Simulation summary

Crystal	Symmetry	System	Method	Result
dysprosium rhodium silicide (DyRh₃Si₂)	P6/mmm	-	r2SCAN	shear modulus G 111 GPa; Young's modulus (Y) 279 GPa
barium strontium zirconium oxide (Ba₄SrZr₅O₁₅)	R3̄m	-	HSE06	theoretical band-gap energy (incl. SOC) 4.69 eV
Sc₅SbAs₂	Pnma	-	r2SCAN+rVV10	ρ 4.91 g/cm^3; decomposition energy (negative if stable) 100 meV/atom; cohesive energy (E_coh) 4.84 eV atom⁻¹; DOS(EF) 0.56 per eV per atom
PtGe₁₅Te₈Se₈	P1	-	r2SCAN	bulk elastic modulus 26 GPa
Mn₂Ni intermetallic	Immm	-	r2SCAN	magnetic moment 0.00 Bohr magnetons per atom
Na2NbI6	P321	-	r2SCAN+rVV10	atomic volume 37.3 Å^3/atom
scandium gallium nitride (Sc₆Ga₂N)	Fm3̄m	(311) face	r2SCAN	electron work function 3.39 eV
Al₁₅Si₈BiSe₈	C2	-	r2SCANh	theoretical band-gap energy (incl. SOC) 1.49 eV; ρ 3.22 g/cm^3; decomposition energy (negative if stable) 116 meV/atom